DFT results

Q: What does vdW-DF-cx give for a two-dimensional (2D) nanosheet of 2H-molybdenum ditelluride (1-layer slab)?
A: The average electron effective mass is 0.57 m_0.

Task: estimate the rVV10 result for Ge4S2TeSe in Pm (remark: doubtful).
Answer: average electron effective mass 0.25 m_0

Q: What does PBEsol+D3 give for a two-dimensional (2D) nanosheet of rhombohedral PbSiCS in R3m, No. 160 (2 layers thick)?
A: The average electron effective mass is 0.24 m_0.

Q: What does SCAN give for Zn2SnSiO6 in R3?
A: The average electron effective mass is 0.27 m_0.